Calculated properties

(001)-oriented AgPd4Te surface (space group P21/m); r2SCAN+rVV10; γ_surf: 0.87 J m⁻²
(211)-oriented Ga4Mn surface (space group Im-3m); r2SCAN; γ_surf: 1.28 J m⁻²